First-principles data

r²SCAN on HSE06 geometries gives the point defect Ir_Si in silicon (charge 0, spin 1/2, about C3v symmetry, nucleus: Si with 4 Si at 2.36 Å, 7.79 Å from the atom with the most spin, mean of 3 alike) (remark: rough, as it's sensitive to the k-mesh; the isotropic part lacks core polarization) an isotropic ²⁹Si hyperfine coupling a of -3.89 MHz and an axial ²⁹Si hyperfine coupling b (A∥ = a + 2b) of -1.05 MHz.